non-crystalline Al2O3 carrying 7.2 OH per nm² of surface, Cl atom (no bond to the surface; accepting 3 H bonds from O) of reacted SiMeCl3 (split into CH3Cl2Si (on O) and Cl (with no bond to the surface)), adsorption density 0.90 nm⁻²
functional: r2SCAN on r2SCAN+rVV10 geometries
remark: one small patch, and a learned potential made the glass; the surface is metastable, as it has a lower form; other products may be lower
Bader charge of Cl (ground state): -0.74 e
Bader charge of Cl (with the core hole, counting its charge): 0.04 e
adsorbate's gain of Bader electrons with the core hole (which overstates the charge transfer): 0.19

bare NiAl(110), Cl atom (in Cl4W; bonded to W, and to Al of the surface; one of 4 alike) of reacted WCl6 (split into Cl4W (on Al and Ni) and 2 × Cl (on Al and Ni)), coverage 1.08 per nm²
functional: r2SCAN on r2SCAN+rVV10 geometries
remark: other products may be lower
Bader charge of Cl (ground state): -0.65 e
Bader charge of Cl (with the core hole, counting its charge): -0.08 e
adsorbate's gain of Bader electrons with the core hole (which overstates the charge transfer): 0.76
range of the initial-state Cl 2p3/2 shifts over the like atoms (highest less lowest): 0.08 eV

bare Si(100) in the p(2×2) buckled-dimer reconstruction, Cl atom (in ClMoO2; bonded to Mo) of the adsorbed product of the step MoO2Cl2 → MoO2Cl* + Cl*, adsorption density 0.85 nm⁻²
functional: r2SCAN on r2SCAN+rVV10 geometries
remark: the product may have lower forms; less sure, as electrons probably drifted into a level that the hole pulls down
Bader charge of Cl (with the core hole, counting its charge): 0.04 e
adsorbate's gain of Bader electrons with the core hole (which overstates the charge transfer): 0.40

bare Ir(111), Cl atom (bonded to 3 Ir of the surface) of reacted ClF3 (split into Cl (on Ir) and 3 × F (on Ir)), coverage 0.98 per nm²
functional: r2SCAN on r2SCAN+rVV10 geometries
remark: other products may be lower
Bader charge of Cl (ground state): -0.25 e
Bader charge of Cl (with the core hole, counting its charge): 0.07 e
adsorbate's gain of Bader electrons with the core hole (which overstates the charge transfer): 0.73